Simulation summary

| Formula | Symmetry | Functional | Result |
|---|---|---|---|
| AlAsIn₄P₄ | #119 | HSE | computed band gap 1.49 eV |
| Se₂Zr | #166 | SCAN+rVV10 | volume 26.5 Å³/atom |